trigonal SrSbAsO₆ (P312) / PBEsol+D3(BJ) (remark: doubtful) / harmonic mean of the directional hole effective masses 4.312 m_e
Si2SSe3 (C2/m) / rVV10 / harmonic mean of the directional hole effective masses 1.566 m_e
monoclinic Tl₂InN₃O₆ (C2) / PBEsol / harmonic mean of the directional hole effective masses 1.230 m_e / G_VRH 8.92 GPa / E_Hill 23.82 GPa / frequency of the highest optical mode at Γ in the computed cell 1299 cm-1 / VRH Poisson's ratio 0.335 / polycrystalline longitudinal elastic wave velocity v_l 2.476 km/s
monoclinic MgZn₅O₆ (C2/m) / EV93 (remark: doubtful) / harmonic mean of the directional hole effective masses 0.859 m_e
trigonal RbK₃Na₂As₂ (P3m1) / r2SCAN+rVV10 / harmonic mean of the directional hole effective masses 0.934 m_e
MgPbSSe (P-6m2) / SCAN / harmonic mean of the directional hole effective masses 0.342 m_e
tetragonal CaGa₂SiN₄ (I-42m) / PBEsol / harmonic mean of the directional hole effective masses 1.006 m_e / G_VRH 69.47 GPa / E_Hill 180.9 GPa / stiffness matrix element C11 312.1 GPa / stiffness matrix element C12 113.2 GPa
Li2Ga2SeS3 (C2) / PBEsol / harmonic mean of the directional hole effective masses 0.553 m_e / G_VRH 19.46 GPa / E_Hill 51.08 GPa / frequency of the highest optical mode at Γ in the computed cell 384.3 cm-1 / 50th-percentile optical transition energy 5.923 eV / mixing enthalpy with respect to I-42d LiGaS₂ and I-42d LiGaSe₂ 2.398 meV atom⁻¹
RaMg2S3 (Immm) / r2SCAN+D4 / harmonic mean of the directional hole effective masses 0.523 m_e
monoclinic InAl₄P₂As₃ (Cm) / r2SCAN / harmonic mean of the directional hole effective masses 0.302 m_e
monoclinic Cs₃NaAu₂As₂ (Pm) / r2SCAN (remark: doubtful) / harmonic mean of the directional hole effective masses 2.821 m_e
K2NaLiTe2 (P-4m2) / HSE06 (remark: doubtful) / harmonic mean of the directional hole effective masses 0.719 m_e
rhombohedral Li₂TeI₆ (R-3) / HSE12s (remark: doubtful) / harmonic mean of the directional hole effective masses 1.530 m_e
orthorhombic Mg₃Sn₅O₈ (Cmm2) / r2SCAN+D3(BJ) / harmonic mean of the directional hole effective masses 0.541 m_e
trigonal MgHfN₂ (P3m1) / HSE06 (remark: doubtful) / harmonic mean of the directional hole effective masses 0.504 m_e
ZrHgS2 (R-3m) / SG4 (remark: doubtful: the gap is so narrow that the bands may be inverted) / harmonic mean of the directional hole effective masses 0.800 m_e
trigonal Sn₂BO₃Br (P321) / LAK / harmonic mean of the directional hole effective masses 1.154 m_e
HgVO3 (P-1), sheet, 2 layers / r2SCAN+D3(BJ) / harmonic mean of the directional hole effective masses 1.107 m_e
MgHgZn2S4 (R3m) / PBEsol / harmonic mean of the directional hole effective masses 0.449 m_e / G_VRH 22.64 GPa / E_Hill 60.98 GPa / stiffness matrix element C11 97.88 GPa / stiffness matrix element C12 51.78 GPa
rhombohedral IrAlF₆ (R-3) / PBEsol (remark: doubtful) / harmonic mean of the directional hole effective masses 9.202 m_e
rhombohedral Na₃LuCl₆ (R-3) / r2SCAN / harmonic mean of the directional hole effective masses 1.177 m_e
FeTa2S6 (Cm) / BEEF-vdW (remark: doubtful) / harmonic mean of the directional hole effective masses 2.002 m_e
monoclinic In₂Sb₄S₈ClF (Cm) / r2SCAN+D3(BJ) / harmonic mean of the directional hole effective masses 0.909 m_e / mixing enthalpy with respect to C2/m InSb₂S₄F and C2/m InSb₂S₄Cl 3.351 meV atom⁻¹
CaZnP (C2/m) / N12 / harmonic mean of the directional hole effective masses 1.281 m_e / G_VRH 33.39 GPa / E_Hill 85.54 GPa / VRH Poisson's ratio 0.281 / polycrystalline longitudinal elastic wave velocity v_l 5.394 km/s